First-principles data

| Formula | Symmetry | System | Theory | Remark | Result |
|---|---|---|---|---|---|
| (010)-oriented OsSbSe surface | P2₁/c | film 12.6 angstroms in thickness | PBE | doubtful: it includes the strain energy of another functional's geometry | surface energy σ 1.07 J/m^2 |
| alpha-GeTe | R3m | Al_Ge, 1 of 16 replaced | MACE-MPA-0 (machine-learned potential) | - | substitutional energy -0.13 eV |
| MoS₂ | - | nanosheet, with -2.4% equibiaxial strain applied in the sheet plane | PBE | - | valence band maximum below the vacuum level 5.84 eV |
| MoV₄Ta | F4̄3m | - | PBEsol | - | lattice parameter a 6.994 Å |